{"compound": "MnFeB3", "space_group": "Cmcm", "method": "DFT-PBEsol", "enthalpy of formation [eV per atom]": -0.39}
{"compound": "Ti4NbGe3", "space_group": "I4/mcm", "method": "DFT (r2SCAN)", "enthalpy of formation [eV per atom]": -0.69}
{"compound": "Ga6P5Sb", "space_group": "Cm", "method": "DFT (LDA)", "remark": "doubtful: it includes the strain energy of another functional's geometry", "enthalpy of formation [eV per atom]": -0.20}
{"compound": "Ir2PtNiAl4", "space_group": "P4mm", "method": "DFT (LDA)", "remark": "doubtful: it includes the strain energy of another functional's geometry", "enthalpy of formation [eV per atom]": -0.89}
{"compound": "Ta2Nb3VGe4", "space_group": "Amm2", "method": "DFT-PBEsol", "enthalpy of formation [eV per atom]": -0.42}
{"compound": "Hf2Zr2Se3STe4", "space_group": "Cm", "method": "rev-vdW-DF2", "enthalpy of formation [eV per atom]": -1.13}
{"compound": "Sr3GaSb3", "space_group": "P2_1/c", "method": "DFT (r2SCAN)", "enthalpy of formation [eV per atom]": -1.07}
{"compound": "AuGa", "space_group": "P6_3/mmc", "method": "PET-MAD-S 1.6 (machine-learned potential)", "enthalpy of formation [eV per atom]": -0.18}
{"compound": "Ca2IrPtSn4", "space_group": "Amm2", "method": "BLYP", "enthalpy of formation [eV per atom]": -0.57}
{"compound": "GdScGe", "space_group": "I4/mmm", "method": "DFT (r2SCAN)", "remark": "doubtful: it includes the strain energy of another functional's geometry", "enthalpy of formation [eV per atom]": -0.85}
{"compound": "ordered HfS1.5Te0.5", "space_group": "C2/m", "method": "rev-vdW-DF2", "remark": "doubtful: it includes the strain energy of another functional's geometry", "enthalpy of formation [eV per atom]": -1.56}
{"compound": "Zr6MnSnPb", "space_group": "P-6", "method": "PET-OMat-S (machine-learned potential)", "enthalpy of formation [eV per atom]": -0.31}
{"compound": "Al4Si4TeSe3", "space_group": "Pm", "method": "DFT (LDA)", "remark": "doubtful: it includes the strain energy of another functional's geometry", "enthalpy of formation [eV per atom]": -0.40}
{"compound": "Ag2RhI6", "space_group": "R-3", "method": "r2SCAN+D3(BJ)", "enthalpy of formation [eV per atom]": -0.49}
{"compound": "NiAu2In", "space_group": "I4/mmm", "method": "DFT-PBEsol", "enthalpy of formation [eV per atom]": -0.07}
{"compound": "CsK4CuBi2", "space_group": "R-3m", "method": "BEEF-vdW", "enthalpy of formation [eV per atom]": -0.33}
{"compound": "Ba2Au5Ag5", "space_group": "Pmmm", "method": "r2SCAN-L", "remark": "doubtful: it includes the strain energy of another functional's geometry", "enthalpy of formation [eV per atom]": -0.38}
{"compound": "Mg2MnCl6", "space_group": "C2/m", "system": "sheet, 1 layer", "method": "r2SCAN+rVV10", "enthalpy of formation [eV per atom]": -2.00}
{"compound": "W2IrRh5", "space_group": "Amm2", "method": "DFT (r2SCAN)", "enthalpy of formation [eV per atom]": -0.30}
{"compound": "ScRhCuSi2", "space_group": "I-4m2", "method": "AM05", "remark": "doubtful: it includes the strain energy of another functional's geometry", "enthalpy of formation [eV per atom]": -0.78}
{"compound": "CaPb2Br6", "space_group": "C2/m", "system": "sheet, 1 layer", "method": "MS1", "remark": "doubtful: it includes the strain energy of another functional's geometry", "enthalpy of formation [eV per atom]": -1.38}
{"compound": "ordered Ta7Si0.5Ge0.5", "space_group": "Cmmm", "method": "DFT (r2SCAN)", "enthalpy of formation [eV per atom]": -0.03}
{"compound": "BaAuSn", "space_group": "P-6m2", "method": "SG4", "remark": "doubtful: it includes the strain energy of another functional's geometry", "enthalpy of formation [eV per atom]": -0.70}
{"compound": "InSbSTe2", "space_group": "Pm", "method": "vdW-DF", "remark": "doubtful: it includes the strain energy of another functional's geometry", "enthalpy of formation [eV per atom]": -0.23}